Computed values

| Compound | Space group | Theory | Result |
|---|---|---|---|
| TaK$_3$Te$_3$S | No. 160 | r2SCAN+rVV10 shifted to the HSE06 gap | refractive index at 589 nm (E ⊥ c) 2.89; index of refraction for c-polarized light (589 nm) 2.40 |
| NpCeK$_2$N$_4$ | No. 10 | r2SCAN shifted to the HSE06 gap | refractive index at 589 nm approximately along c* 2.25; refractive index at 589 nm for light polarized along b 2.88; refractive index for 589 nm light polarised at an angle of 5° to the a-axis 3.03 |